Simulation summary

- vacant four-coordinate lattice site next to Ti in HfO2 at a chemical potential offset Δμ(O) = −3.8 eV: VASP (PBEsol, Makov-Payne) (remark: Fermi level 2 eV below the conduction edge) E^f 1.32 eV
- Be3Ga7AlI16 [P1, no. 1], gap: HSE06, wavelength: 589, thickness: 500: an independent-particle absorption spectrum (r²SCAN+rVV10, shifted to HSE06's gap) theoretical optical absorption edge minus bandgap 0.19 eV, refractive index at 589 nm 2.49, Δn(589 nm) 0.053
- SrTaN2 [R-3m], (10-11) surface: PBE surface energy σ 0.77 J m⁻²
- NaSiBO4 [P63]: r²SCAN mass density 2.93 g/cm³, E_compound − E_competing phases 23 meV per atom, cohesive energy 6.03 eV atom⁻¹
- LaRhGe [Pmmn, no. 59], NSP calculation: r²SCAN+rVV10 average volume per atom 21.7 Å³ per atom
- Na2MgPb [P6_3/mmc, no. 194]: r²SCAN net spin moment 0.00 μ_B/atom
- aluminum-doped zinc-blende SiC (N_Al = 10^18.3 cm⁻³, T_growth = 1200 °C, anion share = 0.9): VASP (PBEsol with hybrid band edges) common logarithm of the number of holes per cubic centimeter 18.18, acceptor transition level relative to the VBM 0.0839 eV, base-10 logarithm of the compensating charge per cubic centimeter 14.58, chemical-potential supersaturation -0.0872 eV
- Zn2Th5As2N6 [R-3m]: r²SCAN net spin moment 0.00 μ_B/atom
- Fe5AlSi4 [P2_12_12_1, no. 19]: r²SCAN formation energy per atom -0.26 eV atom⁻¹
- MgAl2Se2S2 [R-3m, no. 166]: DD-RSH-CAM with spin-orbit coupling theoretical smallest vertical gap relative to the band gap E_g, both from DD-RSH-CAM 1.03 eV
- TlYTe2 [R-3m]: HSE06 theoretical band gap 1.03 eV
- SrLaSb [I4/mmm, no. 139]: r²SCAN formation energy per atom -1.07 eV atom⁻¹